Calculated properties

| Crystal | Symmetry | System | Theory | Result |
|---|---|---|---|---|
| BaTh2Au2 | #139 | - | r2SCAN meta-GGA | mean atomic volume 29.8 Å3/atom |
| Ca2La7In3N3 | Cmmm | - | GGA-PBE | total magnetic moment per atom 0.00 μ_B/atom |
| YBi3(AsO4)4 | #81 | - | r2SCAN meta-GGA | total magnetic moment per atom 0.00 μ_B/atom |
| Al2TeSe2 | #109 | point defect P_Se | r2SCAN+rVV10, against HSE06's band edges | donor ionisation energy (EC − ED) 2.88 eV; acceptor level above the VBM 0.81 eV; ionisation energy of the defect's deepest level with respect to the closer band edge 0.81 eV |